{"compound": "TiSnGe2O8", "space_group": "Immm", "method": "DFT (LDA)", "remark": "doubtful: it includes the strain energy of another functional's geometry", "energy of mixing ΔE_mix (reference states: SnGeO4 and TiGeO4, both in space group Cmmm) [meV atom⁻¹]": 19.63}